First-principles data

As5Sc4Ti (I4/m); r²SCAN; nearest neighbours (Ti–As) 2.64 Å; nearest neighbours (Sc–As) 2.70 Å
NiRh5 (Pmmm); r²SCAN; nearest neighbours (Rh–Rh) 2.55 Å; nearest neighbours (Ni–Rh) 2.61 Å
C14H12N6O6Zn (P2_1/c); r2SCAN+rVV10; nearest neighbours (O–H) 0.98 Å; nearest neighbours (N–H) 1.03 Å; nearest neighbours (C–H) 1.08 Å; nearest neighbours (C–O) 1.24 Å; nearest neighbours (C–N) 1.31 Å; nearest neighbours (C–C) 1.38 Å
C2H10BGa (P2_12_12_1); r2SCAN+rVV10; nearest neighbours (C–H) 1.09 Å; nearest neighbours (B–H) 1.20 Å; nearest neighbours (Ga–H) 1.88 Å
AgRhSc2 (Fm-3m); r²SCAN; nearest neighbours (Sc–Ag) 2.87 Å; nearest neighbours (Sc–Rh) 2.87 Å
RbMnSn2Br8 (P-1); r2SCAN+U+rVV10; nearest neighbours (Mn–Br) 2.55 Å; nearest neighbours (Sn–Br) 2.68 Å; nearest neighbours (Rb–Br) 3.48 Å
GdAuSi (P63/mmc); r²SCAN; nearest neighbours (Au–Si) 2.46 Å; nearest neighbours (Gd–Au) 3.19 Å
Si2V2W (P4/mbm); r²SCAN; nearest neighbours (Si–Si) 2.37 Å; nearest neighbours (V–Si) 2.45 Å; nearest neighbours (W–Si) 2.53 Å
C22H36N4O8 (P-1); r2SCAN+rVV10; nearest neighbours (H–N) 1.03 Å; nearest neighbours (C–H) 1.08 Å; nearest neighbours (C–O) 1.26 Å; nearest neighbours (C–N) 1.36 Å
Tl3CrSe3 (P21/m); r2SCAN+rVV10; nearest neighbours (Cr–Se) 2.52 Å; nearest neighbours (Tl–Se) 2.96 Å
Ag2F5Mn (C2/c); r2SCAN+U; nearest neighbours (Mn–F) 1.85 Å; nearest neighbours (Ag–F) 2.39 Å
CoYZn11 (C2/m); r²SCAN; nearest neighbours (Co–Zn) 2.50 Å; nearest neighbours (Zn–Zn) 2.51 Å; nearest neighbours (Y–Zn) 3.09 Å